Task: estimate the HSE06 result for a Si dangling bond (backed by two Si and one O) with Al in place of the Si near the interface of SiO2 on Si0.75Ge0.25(001) strained to Si (distance from interface 2 into the Si0.75Ge0.25: 0.8 Å) (remark: one site in one model; a hybrid's energy for a metal is a doubtful reference; not checked against measurements).
Answer: passivation reaction energy (negative if exothermic) exchanging atoms with fcc Al and Si (Fermi level at mid-gap of Si0.75Ge0.25) -1.22 eV